crystal & symmetry & functional & result & lab value \\
\hline
Na3Pt10Si5 & R32 & r2SCAN & total DOS at the Fermi energy calculated with SOC 0.33 per eV per atom; cohesive energy with SOC 5.02 eV atom⁻¹ & - \\
LiPrSn2 & #63 & r2SCAN & Pr 5d projected DOS at the Fermi level (states/eV per Pr atom) 0.49; Sn 5s projected DOS at the Fermi level (states/eV per Sn atom) 0.044; Sn 5p projected DOS at the Fermi level (states/eV per Sn atom) 0.21 & - \\
C18H24I2 & #2 & r2SCAN+rVV10 & electron effective mass for density of states calculations 3.9 m_e; effective density of states at the conduction band edge at room temperature 1.9e+20 cm⁻³; CB1–CB2 separation 0.55 eV; m_h* 4.5 m_e; m*_DOS,h 5.9 m_e; effective valence band density of states (300 K) 3.6e+20 cm⁻³ & - \\
HfZr2Au6 & #12 & r2SCAN & 5d-projected electron count per Hf site in the occupied bands 3.1; band center ε_5d − E_F of occupied Hf states -3.35 eV; 4d-projected electron count per Zr site in the occupied bands 3.1; band center ε_4d − E_F of occupied Zr states -2.85 eV; 5d-projected electron count per Au site in the occupied bands 9.5; band center ε_5d − E_F of occupied Au states -5.34 eV & - \\
CoGaSn & #139 & r2SCAN & total DOS at the Fermi energy calculated with SOC 0.34 per eV per atom & - \\
Na2AgPbCl8 & #2 & r2SCAN+rVV10 & distance to the convex hull 59 meV/atom; cohesive energy E_c 2.79 eV atom⁻¹; mass density 3.49 g cm⁻³; energy of formation including the spin-orbit interaction -1.183 eV atom⁻¹ & - \\
Pt2Cu5B & #55 & r2SCAN & calculated E_gap 0.00 eV & - \\
K2(O2)Cl2 & #164 & r2SCAN+rVV10 shifted to the HSE06 gap & refractive index for 589 nm light polarised normal to the c axis 1.54; refractive index n in the crystallographic c direction at λ = 589 nm 1.59 & - \\
Pd2Te & Pnma & r2SCAN & cell volume per atom 19.0 Å³ per atom & - \\
CaPaBr6 & #12 & r2SCAN+rVV10 shifted to the HSE06 gap & static refractive index n(0) 1.79; optical permittivity ε_opt 3.21; refractive index at a wavelength of 589 nm 1.82; Δn (long-wavelength limit) 0.033; 589 nm birefringence 0.036; reciprocal dispersive power 36 & - \\
Sr3Pd2Au2Ge4 & #71 & r2SCAN & principal component of the electric field gradient at the palladium site 10.5 ×10²¹ V/m²; asymmetry parameter of the electric field gradient at Pd 0.39; Pd quadrupolar coupling magnitude 167 MHz; highest nuclear quadrupole resonance frequency of palladium 48.8 MHz & - \\
Ag3In2(AsO4)3 & #15 & r2SCAN & cell volume per atom 13.4 Å³ per atom & - \\
Fe3O4 & #10 & r2SCAN+U & magnetization 0.77 T & Fe3O4 (Fd-3m): saturation magnetisation = 0.603 T (bulk value) \\
Sc5Si2As & #140 & r2SCAN & enthalpy of formation -0.89 eV atom⁻¹ & - \\
LiEr2(SO4)2F3 & #60 & r2SCAN & average Bader volume per Li atom 3.4 Å³; average Bader volume per Er atom 12.0 Å³; average Bader volume per S atom 3.3 Å³; average Bader volume per O atom 14.5 Å³; average Bader volume per F atom 12.1 Å³ & - \\
CaAg2Te2 & #164 & r2SCAN+rVV10 & bulk/shear modulus ratio 3.05; longitudinal speed of sound 3.37 km/s; shear wave velocity 1.61 km/s; Debye sound velocity v_D 1.81 km/s; θ_D 179 K; κ_L,min 0.41 W/m·K & - \\
La6As3P2Te & #12 & r2SCAN+rVV10 & average QTAIM charge of La 1.66 e; average QTAIM charge of As -1.71 e; average QTAIM charge of P -1.78 e; average QTAIM charge of Te -1.29 e & - \\
BaSr2Al5 & #194 & r2SCAN & bandwidth of hyperbolic dispersion 0.00 eV; average interband dielectric loss factor ε″ over the 800–2500 nm band 34 & - \\
Cs2HgZrSe4 & #70 & r2SCAN+rVV10 & centre of gravity of the occupied Se 4p states with respect to the top of the valence band -1.25 eV & - \\
La6As2P3Te & #12 & r2SCAN+rVV10 & bulk modulus B 74 GPa & - \\
La3AuO6 & #10 & r2SCAN & bulk modulus B 122 GPa & - \\
Ni2PdNpO8 & #65 & r2SCAN+U & enthalpy of formation -1.51 eV atom⁻¹ & - \\
La2Rh4Sn3Sb & P-4m2 & r2SCAN & Sb 5p projected DOS at the Fermi level (states/eV per Sb atom) 0.20 & - \\
Fe2Rh3Si & #65 & r2SCAN & Fe 3d projected DOS at the Fermi level (states/eV per Fe atom) 0.79; Rh 4d projected DOS at the Fermi level (states/eV per Rh atom) 0.29; Si 3p projected DOS at the Fermi level (states/eV per Si atom) 0.14 & - \\